Computed values

LAK gives a sheet of MoWS4 (+3% uniaxial strain in its plane, at right angles to a shortest lattice vector) a hole conductivity effective mass (directional harmonic mean) of 2.173 mₑ.